Compound & Space group & System & Theory & Remark & Effective carrier density derived from the magnitude of the averaged Hall coefficient at 295 K [×10²² cm⁻³] & μH/λ at 295 K (mean free path λ in nm) [cm²/(V s)] \\
\hline
β-Ni3Sb & Fm-3m & relaxed using the r2SCAN functional & LAK + Boltzmann transport with a constant mean free path & the same calculation in r2SCAN missed its lab check; the lattice has imaginary phonons at 295 K in one or more functionals & 41.0 & 0.224 \\
α-tantalum & - & relaxed using the r2SCAN functional & r²SCAN + Boltzmann transport with a constant mean free path & this method missed its lab check & 6.65 & 2.17 \\
lutetium iridium silicide Lu2Ir3Si5 & Ibam & geometry optimized at the r²SCAN level, axis convention c < a < b & PBEsol + Boltzmann transport with a constant mean free path & the same calculation in r2SCAN missed its lab check & 1.54 & 1.43 \\
molybdenum borocarbide & Cmcm & geometry optimized at the r²SCAN level, axis convention c < a < b & r²SCAN + Boltzmann transport with a constant mean free path & this method missed its lab check; the lattice has imaginary phonons at 295 K in one or more functionals; so anisotropic that a polycrystal's value can lie far from the mean & 3.22 & 1.73 \\
intermetallic LuNiAl4 & Cmcm & r2SCAN-relaxed structure, a < c < b & HSE06 + Boltzmann transport with a constant mean free path & the same calculation in r2SCAN missed its lab check; so anisotropic that a polycrystal's value can lie far from the mean & 3.19 & 1.19 \\
intermetallic YMgCu4 & F-43m & relaxed using the r2SCAN functional & PBEsol + Boltzmann transport with a constant mean free path & the same calculation in r2SCAN missed its lab check & 7.20 & 0.669 \\
1T'-tantalum ditelluride & C2/m & r²SCAN geometry, b < c < a setting & PBEsol + Boltzmann transport with a constant mean free path & the same calculation in r2SCAN missed its lab check; without dispersion, so weakly bound layers or chains may lie too far apart; so anisotropic that a polycrystal's value can lie far from the mean & 1.69 & 0.924 \\
SrCu & P63/mmc & r2SCAN structure & r²SCAN + spin-orbit coupling + Boltzmann transport with a constant mean free path & the same calculation in r2SCAN missed its lab check; without dispersion, so weakly bound layers or chains may lie too far apart & 3.66 & 0.861 \\
C11b PdZr2 & - & relaxed using the r2SCAN functional & PBEsol + Boltzmann transport with a constant mean free path & the same calculation in r2SCAN missed its lab check & 4.85 & 1.01 \\
zirconium copper silicide Zr3Cu4Si6 & I4/mmm & relaxed using the r2SCAN functional & LAK + Boltzmann transport with a constant mean free path & the same calculation in r2SCAN missed its lab check; so anisotropic that a polycrystal's value can lie far from the mean & 1.34 & 1.92 \\
zirconium silicon telluride & P4/nmm & relaxed using the r2SCAN functional & r²SCAN + Boltzmann transport with a constant mean free path & this method missed its lab check; without dispersion, so weakly bound layers or chains may lie too far apart; so anisotropic that a polycrystal's value can lie far from the mean & 0.709 & 3.02 \\
VRh & P4/mmm & r2SCAN structure & LAK + Boltzmann transport with a constant mean free path & the same calculation in r2SCAN missed its lab check; the lattice has imaginary phonons at 295 K in one or more functionals & 7.97 & 1.48 \\
zirconium oxide Zr3O & R32 & relaxed using the r2SCAN functional & PBEsol + Boltzmann transport with a constant mean free path & the same calculation in r2SCAN missed its lab check; so anisotropic that a polycrystal's value can lie far from the mean & 8.05 & 0.208 \\
L12 SnPt3 & - & relaxed using the r2SCAN functional & r²SCAN + spin-orbit coupling + Boltzmann transport with a constant mean free path & the same calculation in r2SCAN missed its lab check; the lattice has imaginary phonons at 295 K in one or more functionals; the mean Hall coefficient's sign depends on the scattering that is assumed & 0.438 & 3.86 \\
intermetallic Lu2Ni2In & Cmmm & geometry optimized at the r²SCAN level, axis convention c < a < b & r²SCAN + Boltzmann transport with a constant mean free path & this method missed its lab check; so anisotropic that a polycrystal's value can lie far from the mean & 5.32 & 0.885 \\
transjordanite (dinickel phosphide) & - & relaxed using the r2SCAN functional & LAK + Boltzmann transport with a constant mean free path & the same calculation in r2SCAN missed its lab check & 3.23 & 1.49 \\